Calculated properties

r2SCAN+D3(BJ) gives HfTh2O3I6 (Cm) a reciprocal of the direction-averaged inverse hole effective mass of 0.481 m_e, a Γ-point frequency of the computational cell's topmost phonon branch of 488.7 cm^-1 and a mixing energy relative to ThOI2 and HfOI2 in the R3m structure of 14.16 meV per atom.
HISS+SOC predicts that Be2Si2Bi3Sb (C2) has a reciprocal of the direction-averaged inverse hole effective mass of 0.107 m_e and a mixing energy relative to BeSiSb2 and BeSiBi2 in the I-42d structure of 1.544 meV per atom.
r2SCAN+rVV10 gives Al2GaBAs4 (Pmm2) a reciprocal of the direction-averaged inverse hole effective mass of 0.208 m_e.
r²SCAN predicts that RbK2LaI6 (R3) (remark: doubtful) has a reciprocal of the direction-averaged inverse hole effective mass of 6.410 m_e.
TASK predicts that Cu2GaBTe4 (I-4) has a reciprocal of the direction-averaged inverse hole effective mass of 0.307 m_e.
HLE17 predicts that Ga5BP6 (Pmm2) has a reciprocal of the direction-averaged inverse hole effective mass of 0.271 m_e.
PBEsol gives BiGaWO6 (P312) a reciprocal of the direction-averaged inverse hole effective mass of 0.561 m_e, a shear modulus (VRH average) of 61.52 GPa, a Young's modulus (Voigt–Reuss–Hill average) of 161.6 GPa, an elastic tensor component C11 of 268.4 GPa and an elastic tensor component C12 of 129.5 GPa.
MS0 predicts that Fr2CaCl4 (I4/mmm) (remark: doubtful) has a reciprocal of the direction-averaged inverse hole effective mass of 3.281 m_e.
PBEsol predicts that ScBiOS2 (Ima2) has a reciprocal of the direction-averaged inverse hole effective mass of 1.466 m_e.
LDA gives Ag2PbBr4 (C2/m) a reciprocal of the direction-averaged inverse hole effective mass of 1.623 m_e.
r²SCAN gives BaSb2B2O7 (R32) a reciprocal of the direction-averaged inverse hole effective mass of 1.144 m_e, a shear modulus (VRH average) of 36.17 GPa, a Young's modulus (Voigt–Reuss–Hill average) of 94.68 GPa, an elastic tensor component C11 of 183.8 GPa and an elastic tensor component C12 of 70.22 GPa.
AK13 gives Ga3AlP3Sb (Amm2) a reciprocal of the direction-averaged inverse hole effective mass of 0.235 m_e.
r²SCAN gives Al4Se3SH4 (P1) (remark: doubtful) a reciprocal of the direction-averaged inverse hole effective mass of 2.489 m_e.
PBEsol gives CuAg2C3N3Se3 (Cm) a reciprocal of the direction-averaged inverse hole effective mass of 0.508 m_e, a shear modulus (VRH average) of 8.69 GPa, a Young's modulus (Voigt–Reuss–Hill average) of 24.09 GPa, a Γ-point frequency of the computational cell's topmost phonon branch of 2187 cm^-1, a νH of 0.387 and a polycrystalline longitudinal sound velocity of 3.587 km s⁻¹.
WC predicts that Ti2Fe3P2 (R3m) has a reciprocal of the direction-averaged inverse hole effective mass of 0.626 m_e.
PBEsol predicts that SrMgTi2N4 (P4mm) has a reciprocal of the direction-averaged inverse hole effective mass of 0.360 m_e.
PBEsol gives K2Ca2SbBi (P4mm) a reciprocal of the direction-averaged inverse hole effective mass of 2.283 m_e, a shear modulus (VRH average) of 9.39 GPa, a Young's modulus (Voigt–Reuss–Hill average) of 24.14 GPa, an elastic tensor component C11 of 37.30 GPa and an elastic tensor component C12 of 4.01 GPa.
PBEsol predicts that NaAgCaPbCl6 (R3) (remark: doubtful) has a reciprocal of the direction-averaged inverse hole effective mass of 6.051 m_e.
OFR2 predicts that Cs2TeSOF4 (Cm) (remark: doubtful) has a reciprocal of the direction-averaged inverse hole effective mass of 3.191 m_e.
r²SCAN predicts that Li4Sr3SnSiN6 (Cm) (remark: doubtful) has a reciprocal of the direction-averaged inverse hole effective mass of 1.183 m_e.
PBEsol gives Rb2MgGeO4 (I-4) a reciprocal of the direction-averaged inverse hole effective mass of 2.441 m_e, a shear modulus (VRH average) of 24.09 GPa, a Young's modulus (Voigt–Reuss–Hill average) of 63.50 GPa, an elastic tensor component C11 of 122.5 GPa, an elastic tensor component C12 of 29.86 GPa and an elastic tensor component C13 of 47.45 GPa.
r²SCAN gives CaPbHf2O6 (Imm2) a reciprocal of the direction-averaged inverse hole effective mass of 1.776 m_e.
PBEsol predicts that Zn4SeS3Br4 (P1) has a reciprocal of the direction-averaged inverse hole effective mass of 0.903 m_e, a shear modulus (VRH average) of 12.67 GPa, a Young's modulus (Voigt–Reuss–Hill average) of 30.94 GPa, a νH of 0.221 and a polycrystalline longitudinal sound velocity of 2.853 km s⁻¹.
AM05 gives YIn2AlN4 (I-4) (remark: doubtful) a reciprocal of the direction-averaged inverse hole effective mass of 2.169 m_e.
r2SCAN+D3(BJ)-ATM predicts that Sr2Au2MgO2Se2 (I4/mmm) has a reciprocal of the direction-averaged inverse hole effective mass of 0.365 m_e.
PBEsol predicts that Ba4ZnCdAs4 (Cm) has a reciprocal of the direction-averaged inverse hole effective mass of 0.237 m_e, a shear modulus (VRH average) of 21.82 GPa, a Young's modulus (Voigt–Reuss–Hill average) of 55.29 GPa, a νH of 0.267 and a polycrystalline longitudinal sound velocity of 3.510 km s⁻¹.
PBEsol gives RbLiCdO2 (C2/m) (remark: doubtful) a reciprocal of the direction-averaged inverse hole effective mass of 2.119 m_e.
PBEsol gives Mg2Zn2HfSnO8 (C2/m) (remark: doubtful) a reciprocal of the direction-averaged inverse hole effective mass of 1.060 m_e.
PBEsol predicts that Mg2Zn3S3Te2 (R3m) (remark: doubtful: the gap is so narrow that the bands may be inverted) has a reciprocal of the direction-averaged inverse hole effective mass of 0.293 m_e.
BEEF-vdW predicts that Na2BaO2 (P-3m1) (remark: doubtful) has a reciprocal of the direction-averaged inverse hole effective mass of 2.397 m_e.
vdW-DF-cx predicts that Sn2Ge2SSe3 (R3m) (remark: doubtful: the gap is so narrow that the bands may be inverted) has a reciprocal of the direction-averaged inverse hole effective mass of 0.345 m_e.
HLE17 predicts that Pb6SSeTe4 (P3m1) has a reciprocal of the direction-averaged inverse hole effective mass of 0.269 m_e.